Simulation summary

compound; symmetry; system; theory; result; observed
monoclinic InB3O6; C2, #5; -; r²SCANh; formation energy -2.39 eV per atom; -
h-yttrium indate; -; gap: own, wavelength: 2000, height: 400; MPB, on r²SCAN; least pitch of two waveguides at 2000 nm 3001 nm; -
monoclinic HfO2; P21/c; -; Boltzmann equation in r²SCAN; "share of the lattice thermal conductivity that is tunnelling between modes at 300 K by the Boltzmann equation in r2SCAN 3.00 %; ratio of the best direction's lattice thermal conductivity to the worst's at 300 K by the Boltzmann equation in r2SCAN 1.34; lattice thermal conductivity in its worst direction at 300 K by the Boltzmann equation in r2SCAN 10.30 W/(m K); mean width of the phonons, as a share of their frequency, in r2SCAN at 300 K 1.4 %; mean lattice thermal conductivity in r2SCAN at 300 K 12.34 W/(m K)"; thermal conductivity 1.14 W/(m K) (monoclinic)
rhombohedral Ti3N2; R-3c, #167; (10-14) surface plane; r2SCAN; surface energy 2.49 J/m²; -